First-principles data

Task: estimate the SevenNet-l3i5 (machine-learned potential) result for the neutral point defect V_H (6-fold site) in Cs3PdH5 [#127] (36-atom simulation cell, with respect to the elemental phases).
Answer: formation energy 0.08 eV

Task: estimate the PBEsol+D3 result for a neutral Ag vacancy (next to 1 O and 1 S) in Ag2In2SO3 [Pm] (32-atom cell, from the pure elements) (remark: doubtful: it includes the strain energy of another functional's geometry).
Answer: formation energy 0.59 eV

Q: What does SevenNet-0 (machine-learned potential) give for the neutral point defect V_Ge (site 9 of 11) in SnGe11Si2 [#8] (42-atom simulation cell, with respect to the elemental phases) (remark: doubtful)?
A: The formation energy is 1.05 eV.

Q: What does r2SCAN+SOC give for the neutral point defect Si_Zn in SrZn4Si3 [#123] (32-atom simulation cell, with respect to the elemental phases) (remark: doubtful: it includes the strain energy of another functional's geometry)?
A: The formation energy is 1.00 eV.

Task: estimate the r²SCAN result for a neutral Co vacancy (site 2 of 3) in Fe11Co5 [P4/mmm] (32-atom cell, Fe-rich).
Answer: formation energy 1.94 eV

Q: What does SevenNet-l3i5 (machine-learned potential) give for the neutral point defect V_O (site 3 of 3) in CaMg3O4 [#47] (32-atom simulation cell, with respect to the elemental phases)?
A: The formation energy is 7.02 eV.

Task: estimate the PBEsol result for the neutral point defect Ru_In in Nb2Ru3In [#123] (24-atom simulation cell, with respect to the elemental phases).
Answer: formation energy 2.04 eV

Task: estimate the HSE06 result for the neutral point defect Vac_V in V2TaNbO8 [#71] (36-atom simulation cell, with respect to the elemental phases) (remark: doubtful: it includes the strain energy of another functional's geometry).
Answer: formation energy 6.47 eV